Computed values

- Cl dopant at the O site of amorphous In-Ga-O with cation ratio In:Ga = 1:5, O site originally coordinated by three Ga at 1.91, 2.06 and 2.07 Å and one In at 2.33 Å: HISS (remark: a learned potential made the glass; not checked against measurements; one site in one model; includes a lasting rearrangement of the glass) Fermi level, counted upwards from the conduction band minimum, at which the ion takes two electrons and parts into a neutral O vacancy and a distant ion (charge +1) 0.15 eV
- rhombohedral lanthanum aluminate (space group R-3c), Vac_Al center, spin state with total moment 1 μB for defect charge 0 and 0 μB for defect charge -1: DFT-r2SCAN (remark: the same atoms are lower as another defect; one charge is never the lowest (negative U); the spin is unsure; such barriers missed their lab check, and real ones can be far lower) electron capture barrier E_b (classical, CCD, initial charge state q = 0) 2.12 eV
- aqueous Si–Si hydrolysis of the silicon model cluster SiF3–SiH2OH, extra explicit H2O: 3, medium: pure water, mechanism: associative: ωB97M-V/SMD//B3LYP-D4 (remark: this method missed its lab check) ΔE_elec of the product complex vs. separated reactants -163.3 kJ/mol
- the reaction Co(CO)3(NO)* → Co(CO)3* + NO* on Co/Si-terminated CoSi(100) precovered with 3.4 CO per nm², 1.17 nm² cell: harmonic transition-state theory on optB88-vdW//rev-vdW-DF2 (remark: the same calculation in rev-vdW-DF2 missed its lab check on clean surfaces' barriers; the barrier may be too high, as the path starts above the reactants' lowest state; may be too fast, as any rise to the separated fragments isn't counted) log10 of the unblocked reaction probability per gas-surface encounter at 300 °C (no blocking by the layer) 0.0